First-principles data

non-crystalline In-Zn oxide of metal composition In:Zn = 1:5, Zn atom (bonded to 4 O; 3.57 Å from the defect) (the lower in coupling of 2 such) at an O vacancy (charge 0; the missing O was bonded to 1 In and 3 Zn; nearest metals Zn at 1.7 Å, Zn at 1.7 Å, Zn at 1.7 Å, In at 2.5 Å and In at 3.4 Å)
functional: HSE06 on r²SCAN geometries
remark: such values missed their lab check; a learned potential made the glass
⁶⁷Zn C_Q: 16.2 MHz

Al-site Zn near the a-Al2O3/a-InGa3Zn2O8 interface, at a depth of 0.2 Å in amorphous InGa3Zn2O8 from interface 1, 5-fold coordinated by O
functional: HSE06 hybrid DFT
remark: one site in one model; involves a charge at which the stack's own anions bond to each other; this method missed its lab check
effective electron correlation energy, U_eff, of the defect in charge state 0: -0.47 eV

HCOO adsorbed on Ru(0001) precovered with 1.9 (MeCp) per nm², 1.59 nm² cell
functional: rev-vdW-DF2
nearest-neighbour O_ads–Ru_surf distance: 2.14 Å
largest O-C bond length inside the adsorbate: 1.27 Å
C–H bond length in the adsorbate: 1.11 Å

Gd in place of Hf paired with a vacancy of O at the 180° domain wall on (100) in polar orthorhombic (Pca21) Hf0.5Zr0.5O2, with the tetragonal pattern reversed and the polar layers in register, cations ordered in planes that alternate along c, charge +1, defect at (0, 0, 0) and (0.25, -0.25, 0.25) of the non-polar parent's cell, 3-fold O site, one defect per 51 Å² of wall
functional: PBEsol on r²SCAN+rVV10 geometries
remark: not checked against measurements; uncorrected for its images' field, which can attract the wall
absolute value of the defect energy difference between the two domains: 0.008 eV

rutile SnO2 (P4_2/mnm), rhodium substituting for tin, charge +1, spin 1, about D2h symmetry, nucleus: Sn with 6 O at 2.05 to 2.13 Å, 3.73 Å from the atom with the most spin, mean of 4 alike
functional: PBEsol on HSE06 geometries
remark: the isotropic part lacks core polarization
isotropic component of the tin-119 hyperfine tensor: 18.7 MHz
anisotropic ¹¹⁹Sn hyperfine coupling constant b (A∥ = a + 2b): 0.41 MHz

fragmentation of adsorbed SiH3CH3 into adsorbed SiH2CH3 and one hydrogen adatom on the Si-terminated (111) face of C54 TiSi2 precovered with bromine at an areal density of 8.8 atoms/nm², simulation cell of 1.36 nm² in the surface plane
functional: rev-vdW-DF2
remark: the layer has a lower arrangement that the search missed; the surface itself rearranges; the search may have missed a lower arrangement of the layer; may include a further rebuilding of the surface; the layer is metastable
stretched Si-H bond length in the TS geometry (bond breaking): 1.86 Å
abs(ν_imag) at the TS, rigid slab: 723 cm⁻¹
total net Bader charge of the adsorbed species in the TS geometry: -0.21 e
ZPVE correction to the forward barrier height: -0.05 eV

zinc-blende SiGe (F-43m), Sn on Ge's site next to a vacancy of Si, an ordered alloy, in its lowest form at each charge
functional: DD-r²SCAN
remark: not checked against measurements
charge-state -1 relaxation volume, Fermi level pinned to the valence band edge: -11.2 Å3
defect relaxation volume in charge state -1 at EF = E_CBM: -8.5 Å3
lowest (most negative or least positive) strain derivative of the formation energy among defect orientations, (001) biaxial tension, charge state -1, Fermi level at the valence band maximum: 41 meV/%
maximum dE_f/dε over defect orientations for biaxial tensile strain in the (001) plane, q = -1, EF at the VBM: 97 meV/%
dE_f/dε for uniaxial stress ∥ [110] (ε > 0 in tension, q = -1, EF = E_VBM, min. over orientations): -58 meV/%
max. dE_f/dε over orientations (uniaxial stress ∥ [110], tensile ε > 0, q = -1, EF = E_VBM): 108 meV/%

HCl/m-WO3(001) at a coverage of 1.8 HCl per nm², starting from the clean surface, removal of one surface atom as H2O(g), lateral cell area of 1.08 nm²
functional: RPBE//r²SCAN+rVV10
remark: not checked against measurements; an upper bound
removal energy of the most easily removed site found, with surface species providing any ligands: 0.51 eV

Al(N(CH3)2)2Cl* → Al(N(CH3)2)Cl* + N(CH3)2* on the Al/Ru-terminated RuAl(110) surface
functional: optB88-vdW//rev-vdW-DF2
remark: the same calculation in rev-vdW-DF2 missed its lab check
activation energy from the adsorbed reactant: 0.66 eV
transition-state energy referenced to the vapor-phase reactant: -2.32 eV

Si40C44H60 model of a-SiC:H at 42 at% H, reaction Si-Si + H2S → Si-SH + H-Si of one molecule with one Si-Si bond, one typical scissile bond of 2.31 Å, first coordination shell of the attacked Si: 1 H, 2 C, 1 Si, of the leaving Si: 2 C, 2 Si at 103°, 113° and 114° from the bond
functional: transition-state theory on r²SCAN+rVV10
remark: not checked against measurements; the glass is a bond-switching model; other bonds change too; may be several orders of magnitude too high; no tunnelling or back reaction
common logarithm of the rate constant in s⁻¹ at T = 25 °C, given a molecule neighboring the bond: -22.9
log10 of the reaction rate per bond in s⁻¹ at 25 °C, in equilibrium with the gas at 1 bar: -37.1

porous low-k organosilicate glass (SiCOH) with two methyl groups per three Si atoms (simulated as Si27C18O45H54), reaction Si-O + CH3OH → Si-OCH3 + H-O of one molecule with one Si-O bond, for one representative 1.61 Å Si–O bond, attacked Si coordinated by 4 O, leaving O by 2 Si, Si–O–Si angle 143°
functional: r²SCAN on r²SCAN+rVV10 geometries
remark: barely checked against measurements; the glass is a bond-switching model; probably about 0.2 eV too low, to judge by coupled cluster on molecules; the highest of 2 saddles
ΔE‡ (relative to the separated gas molecule and glass): 1.55 eV
barrier height from the molecule's lowest-energy configuration adjacent to the bond: 1.83 eV

the reaction AlH(CH3)2* → Al(CH3)2* + H* on Al/Ni-terminated NiAl(110) precovered with 7.5 Cl per nm², 0.94 nm² cell
functional: harmonic transition-state theory on RPBE//rev-vdW-DF2
remark: the saddle has no imaginary mode on a rigid slab; the saddle is mainly another motion than the bond's breaking
log10 of the reactive uptake coefficient at 300 °C, excluding site blocking by the layer: -3.5

fcc Rh symmetric tilt Σ5 (210)/[001] GB with Pd solute, Rh substitutional site, 3.6 Å off the boundary plane, 1 solute/0.81 nm²
functional: r2SCAN meta-GGA
remark: this method missed its lab check
E_seg vs. substitutional solute in bulk Rh (E_seg < 0: segregation favored): -0.04 eV

amorphous InGaZnO4, O atom (bonded to 1 In and 2 Ga; 3.57 Å from the defect) at an O vacancy holding one H (charge -1; as H on metal; the missing O was bonded to 2 In and 2 Zn; nearest metals Zn at 1.8 Å, Zn at 2.0 Å, In at 2.1 Å, In at 2.6 Å and Zn at 3.8 Å)
functional: HSE06 on r²SCAN geometries
remark: such values missed their lab check; a learned potential made the glass; it may ionize in a larger cell; metals trap two of the electrons, and in HSE06 such forms are almost never as stable as charge +1
nuclear quadrupole coupling constant C_Q of ¹⁷O: 5.14 MHz

4H-SiC, complex formed by phosphorus substituting for silicon and a nitrogen interstitial defect, charge-state-specific ground-state geometry
functional: r2SCAN meta-GGA
remark: not checked against measurements
minimum principal component of the elastic dipole tensor, charge state +1, Fermi level at the valence band maximum (positive for expansion): 2.4 eV
middle eigenvalue of the elastic dipole tensor, charge state +1, EF at the valence band maximum (positive for lattice expansion): 6.0 eV
largest principal elastic dipole component, q = +1, Fermi level referenced to and set at the VBM (positive sign for lattice dilation): 29.6 eV

AlOs (Pm-3m), free-standing [111] NW (diameter 0.45 nm), 6 atoms per unit cell, composition Al3Os3, T = 300 K, transport along the wire axis
functional: RPBE on rescaled r²SCAN geometries
remark: not checked against measurements
G_ball: 4.00 G₀
specific ballistic conductance Gb/A: 1.94 ×10¹⁵ S/m²
Sharvin conductance per unit area relative to the bulk value: 1.44
conductivity ratio σ/σ_bulk assuming equal, constant relaxation times: 1.33

F⁻-induced Si–Ge bond scission in the SiGe model cluster Si(GeH3)(OH)2-GeH3 in water, no additional explicit waters, 1 M etchant, associative pathway
functional: ωB97M-V/SMD//B3LYP-D4
remark: this method missed its lab check; with so few waters the barrier may be far off; ωB97M-V's barriers for Ge and SiGe are far above those from measured etch rates
gas-phase electronic contribution to the activation free energy at 25 °C: -42.2 kJ/mol
continuum solvation contribution to the Gibbs energy of activation at 25 °C: 48.3 kJ/mol
ΔZPE term of the free-energy barrier ΔG‡ at 25 °C: 6.9 kJ/mol
thermal enthalpy component of the free energy barrier at 25 °C: -2.9 kJ/mol
−TΔS‡ at 25 °C: 7.4 kJ/mol

Cl-terminated Si(100)-(2×1) with 6.8 Cl per nm² replaced by F, one impact of a neutral 25 eV Ar atom, perpendicular incidence, path 1.31 Å from one Si lying 2.5 Å below the top and 0.63 Å from a second Si lying 3.8 Å below the top, slab temperature 0 K, depths referenced to the highest host atom, positive downward
functional: r²SCAN molecular dynamics
remark: one trajectory, not a mean
instantaneous depth of the bombarding particle 1.2 fs into the trajectory: -3.99 Å
instantaneous depth of the bombarding particle 7.1 fs into the trajectory: -3.34 Å
instantaneous depth of the bombarding particle 13 fs into the trajectory: -2.69 Å
instantaneous depth of the bombarding particle 19 fs into the trajectory: -2.04 Å
instantaneous depth of the bombarding particle 25 fs into the trajectory: -1.40 Å
instantaneous depth of the bombarding particle 31.2 fs into the trajectory: -0.75 Å

the reactant complex of the gas-phase abstraction Rh(C2H4)2(acac) + F → Rh(CH3C(O)CHC(CH2)O)(C2H4)2 + HF, doublet; acac: acetylacetonate
functional: PW6B95-D3(BJ)//ωB97X-D3(BJ)
remark: not checked against measurements
enthalpy relative to the separated reactants at 298 K: -224.8 kJ/mol

rock-salt PbSe (Fm-3m), Ge on Pb's site
functional: r²SCAN+rVV10
net atomic charge of Ge from Bader analysis, defect charge state 0: 0.73 e

hydroxylated monoclinic ZrO2(001) surface (7.5 bridging OH/nm²), Hf atom (in C6H16HfN2; bonded to 2 N, and to 3 O of the surface) of the adsorbed product of the step O-H* + O-Hf(NEtMe)3* → (O)2Hf(NEtMe)2* + HNEtMe (earlier: Hf(NEtMe)4 binds at O-H and loses NEtMe as HNEtMe), adsorbed at an areal density of 0.93/nm²
functional: r²SCAN on r²SCAN+rVV10 geometries
remark: the product may have lower forms
initial-state Bader charge of Hf (no core hole): 2.46 e
Bader charge of Hf with the core hole (hole charge included): 2.54 e
increase in the adsorbate's Bader electron population with the core hole (an overestimate of the charge transfer): 0.48

ZrO2:(Sc,Mo) in the polar Pca2₁ phase, on 12.5% and 6.25% of cation sites respectively, relaxed lattice parameters and positions (zero stress), one Zr26Sc4Mo2O64 SQS, no configurational averaging
functional: r2SCAN meta-GGA
remark: not checked against measurements
lattice parameter a: 5.294 Å
cell length b: 5.057 Å
cell parameter c: 5.085 Å

CoSi2 (Fm-3m), Rh in solid solution, chemical potentials bounded by the elemental phases or spontaneous vacancy formation, competing compounds not considered
functional: RPBE on r²SCAN geometries
remark: the same calculation in r2SCAN missed its lab check; this route is in doubt
Co-rich equilibrium activation enthalpy of diffusion via V_Co, with its most stable site as the zero of energy: 4.89 eV
equilibrium activation energy Q for diffusion via Si vacancies in the Co-rich limit, measured from its lowest-energy site: 3.32 eV
equilibrium activation energy Q for diffusion via Co vacancies in the Si-rich limit, measured from its lowest-energy site: 3.01 eV
Si-rich equilibrium activation enthalpy of diffusion via V_Si, with its most stable site as the zero of energy: 5.15 eV

amorphous In-Ga-Zn oxide (In:Ga:Zn = 3:1:2), O atom (bonded to 3 In and 1 Zn; 3.24 Å from the defect) at interstitial H (charge +1; as a hydroxyl; nearest metals In at 2.4 Å, In at 2.4 Å, Ga at 2.4 Å, Zn at 2.6 Å and Zn at 3.2 Å)
functional: r2SCAN meta-GGA
remark: such values missed their lab check; a learned potential made the glass
nuclear quadrupole coupling constant C_Q of ¹⁷O: -1.55 MHz
asymmetry ηQ of the quadrupole coupling tensor: 0.33

TiAl (P4/mmm), free-standing 2.31 nm thick (111) film, indices of the four-atom cell, 10 atomic layers, 300 K, current along [1-10]
functional: RPBE on rescaled r²SCAN geometries
remark: not checked against measurements; a lower magnetic state may have been missed; functionals differ widely on its moments
Sharvin conductance per unit width with EF shifted by -0.2 eV: 17.6 G₀/nm
Sharvin conductance per unit width with EF shifted by -0.1 eV: 17.1 G₀/nm
Sharvin conductance per unit width with EF shifted by +0.1 eV: 15.6 G₀/nm
Sharvin conductance per unit width with EF shifted by +0.2 eV: 15.3 G₀/nm

wurtzite ZnO with 8.33% Cd on the cation sublattice, (0001) film, biaxial strain ε = -1%, one Zn44Cd4O48 quasirandom cell, lowest-lying unconstrained +P to −P path found, 48 f.u.
functional: HSE06 on r²SCAN+rVV10 geometries
remark: not checked against measurements
barrier height for polarization switching: 55.2 meV per formula unit

Al2O3 on In-terminated InP(001), P on In's site (charge 0; 0.4 Å into the InP from the interface; nearest its centre are P at 0.0 Å, O at 1.5 Å and O at 1.7 Å) in a stack
functional: PBEsol on HSE06 geometries
remark: atoms' shifts narrowly missed their lab check; one small model of the interface; this charge may be bound only by the small cell
defect-induced initial-state ΔEB(O 1s) for one atom at a distance of 1.5 Å from the defect center: 0.20 eV
defect-induced initial-state ΔEB(O 1s) for one atom at a distance of 1.7 Å from the defect center: 1.37 eV
defect-induced initial-state ΔEB(P 2p) for one atom at a distance of 2.4 Å from the defect center: 0.03 eV
defect-induced initial-state ΔEB(Al 2p) for one atom at a distance of 2.9 Å from the defect center: 0.04 eV
defect-induced initial-state ΔEB(O 1s) for one atom at a distance of 3.0 Å from the defect center: -1.11 eV
defect-induced initial-state ΔEB(P 2p) for one atom at a distance of 3.0 Å from the defect center: -0.62 eV

near-interface H interstitial at Al2O3 on In0.5Ga0.5As(110), 0.1 Å into the amorphous Al2O3 from interface 2, the lower (110) face of In0.5Ga0.5As against Al2O3, bonded to 1 As at charge +1, bonded to 1 As at charge -1, Fermi level at the VBM of In0.5Ga0.5As, against H2 molecules
functional: r2SCAN meta-GGA
remark: one site in one model; not checked against measurements
formation energy of the +1 charge state: -0.20 eV
formation energy of the 0 charge state: 0.87 eV

B1 BaO with 1 substitutional Ca on the Ba sublattice per 16-formula-unit supercell, relaxed to zero stress, R3m symmetry
functional: DFT-LDA
remark: not checked against measurements
computed bandgap: 1.77 eV

non-crystalline In-Ga oxide of metal composition In:Ga = 2:1, In atom (with a share of the trapped electrons; neighbours O at 2.05, 2.25 and 2.35 Å; H at 2.23 Å; nearest metal In at 2.91 Å; 1.71 Å from the defect) at an O vacancy with one H 2.6 Å away (charge -1; as H on metal; the missing O was bonded to 3 In and 1 Ga; the metals nearest to the vacant site are In at 1.7 Å, Ga at 2.2 Å, In at 2.2 Å, Ga at 2.5 Å and Ga at 3.5 Å)
functional: LAK ΔSCF on r²SCAN geometries
remark: not checked against measurements; a learned potential made the glass; metals trap two of the electrons, and in HSE06 such forms are almost never as stable as charge +1; without the cell's charged background, about 0.2 eV higher per unit of positive charge
ΔBE(In 3d) relative to the In mean in the defect-free film: -0.13 eV

(110) NiF2 surface, reaction Ni* + 2 F* + SiI4(g) → Ni vacancy + NiFI(g) + SiFI3(g) at a top Ni atom (originally bonded to 5 F), lateral cell area of 1.20 nm²
functional: rev-vdW-DF2//r²SCAN+rVV10
remark: r2SCAN+rVV10 missed its lab check on which materials etch
ΔE_rxn per atom removed (overall reaction): 2.77 eV

polar orthorhombic (Pca21) HfO2 with Ca on 3.12% of the cation sites and Nb on 6.25% of the cation sites, stress-free, one quasi-random Hf29Nb2CaO64 cell, uniform polarization reversal through the tetragonal structure
functional: DFT-LDA
remark: not checked against measurements
barrier height for polarization switching: 66.8 meV per formula unit
total energy change on polarization reversal with the dopant configuration frozen: -3.7 meV per formula unit
spontaneous polarization Ps (half the switched charge along c): 57.1 μC/cm2